Q: What does mBEEF give for C1 V2 Zr1 (space group Cmcm) (on the lattice of NbV2C)?
A: The mean density of states in a window of roughly ±0.2 eV centred on EF is 0.728 states/eV per atom.